Simulation summary

## tetragonal SrCuGe2Si (I4mm, #107)
SevenNet-0 (machine-learned potential) results
remark: without LO-TO splitting
top optical phonon: 298 cm⁻¹

## tetragonal Ta6IrPd (I4/mmm, #139)
GGA-PBEsol results
elastic constant C33: 324.8 GPa
elastic constant C44: 91.68 GPa
Poisson's ratio (Hill average): 0.377
longitudinal speed of sound in a polycrystal: 4.321 km/s
transverse speed of sound in a polycrystal: 1.923 km/s
elastic Debye temperature: 252.3 K

## orthorhombic RhGaS (Pmn21, #31)
GAM results
mean electron mass: 0.77 electron masses

## rhombohedral ordered K0.5Na0.5SrBr3 (R3, #146)
HSE06+BSE results
refractive index at 589 nm with excitons: 1.830

## ZnGeN2 (P63/mmc)
r²SCAN results
energy of formation: 0.66 eV per atom

## tetragonal ordered MgS0.2Se0.8 (I4/mmm, #139), +1.5% (001) biaxial strain
BEEF-vdW results
calculated band gap: 1.91 eV

## monoclinic CsZnInBr2Cl4 (C2, #5)
PET-OMAD-S (machine-learned potential) results
volume: 32.4 Å³ per atom

## trigonal PtIr2 (P-3m1, #164)
HSE results
calculated band gap: 0.00 eV

## orthorhombic Ti3Co (Immm, #71)
PET-OMat-S (machine-learned potential) results
bulk modulus: 123 GPa

## monoclinic Mo2Ru2CN (Pm, #6)
r²SCAN+SOC results
energy of formation: 0.06 eV per atom

## cubic TaMoW2 (Fm-3m, #225)
PET-OMAD-S (machine-learned potential) results
volume: 16.0 Å³ per atom

## tetragonal LaAsO4 (I41/amd, #141), with the lattice vectors of InAsO4
r²SCAN+D4 results
calculated band gap: 5.85 eV

## orthorhombic ordered CsBa0.25Sr0.75As0.5Sb0.5 (Fmm2, #42)
GGA-PBEsol results
energy of formation: -0.80 eV per atom

## monoclinic ordered Si0.5Ge0.375Sn0.125 (Cm, #8), -2% (001) biaxial strain
SCAN+rVV10 results
density of states within about 0.2 eV of the Fermi level: 0.026 states/eV per atom

## trigonal Cs2SnH6 (P-3m1, #164)
HSE results
energy of formation: -0.04 eV per atom

## hexagonal AuSb (P63/mmc, #194)
OFR2 results
calculated band gap: 0.00 eV

## monoclinic VAg4 (C2/m, #12)
DFT-LDA results
remark: doubtful: it includes the strain energy of another functional's geometry
energy of formation: 0.28 eV per atom

## tetragonal Ti3Rh2Pt (P4/mmm, #123)
SOGGA11 results
density of states within about 0.2 eV of the Fermi level: 1.218 states/eV per atom
shear modulus (Hill average): 50.28 GPa
Young's modulus (Hill average): 138.4 GPa
elastic constant C11: 243.3 GPa
elastic constant C12: 129.7 GPa
elastic constant C13: 170.5 GPa

## monoclinic AgCdInSe3 (Cm, #8)
GGA-PBEsol results
lowest optical phonon at the zone centre (negative if imaginary): 28.05 cm⁻¹

## SrMgAg5 (I-4m2)
HSE results
lowest optical phonon at the zone centre (negative if imaginary): 61.73 cm⁻¹

## tetragonal ordered Ta0.5Nb0.5SiP (P4mm, #99)
r²SCAN results
density of states within about 0.2 eV of the Fermi level: 0.235 states/eV per atom
Drude plasma energy (mean over directions): 2.596 eV
Drude plasma energy (in the basal plane): 2.595 eV
Drude plasma energy (along c): 2.598 eV
resistivity times mean free path, ρλ (mean over directions): 33.74 10⁻¹⁶ Ω m²
resistivity times mean free path, ρλ (in the basal plane): 31.75 10⁻¹⁶ Ω m²

## cubic NaIr2 (Fd-3m, #227)
r²SCAN+SOC results
calculated band gap: 0.00 eV

## rhombohedral ordered Mg0.2Cd0.6Hg0.2S (R3m, #160)
GGA-PBEsol results
mean electron mass: 0.10 electron masses

## Sc2S3 (P21/m)
PET-OMat-S (machine-learned potential) results
volume: 22.1 Å³ per atom